Computed values

Within r2SCAN meta-GGA, titanium substituting for zirconium in tetragonal Zr2Rh2Ag in P4/mbm (1/12 substitution) is found to have a density of states within about 0.4 eV of the Fermi level of 0.639 states/eV per atom. Within r2SCAN meta-GGA, tetragonal CsRbSn4Br10 in I422 is found to have a volume of 34.8 Å³/atom. orthorhombic Sr3Mg2Au3Sn(010) surface in Amm2 (13.5 Å thick film) was studied in r2SCAN meta-GGA, where its density of states within about 0.2 eV of the Fermi level equals 0.590 states/eV per atom. Within r2SCAN+SOC, PdWP2 in P63/mmc (remark: doubtful) is found to have a density of states within about 0.2 eV of the Fermi level of 0.256 states/eV per atom.